Simulation summary

With r²SCAN, we obtain for interstitial H near the interface of HfO2 on In-terminated InP(001) (1.3 Å into the InP from interface 2, the lower cation-terminated (001) face of InP against HfO2, bonded to 1 O at charge +1, bonded to 1 Hf + 1 In at charge -1) (remark: one site in one model; a metastable level in HSE06; its depth differs with its charge; the same calculation in HSE06 missed its lab check) a transition level above valence band of InP (0/-1) of 0.53 eV.